{"compound": "CuSnO2", "space_group": "P4mm, No. 99", "system": "nanosheet, 2 layers", "method": "PBE+D3(BJ)", "N(E) within ~0.2 eV of E_F [states/eV per atom]": 0.299}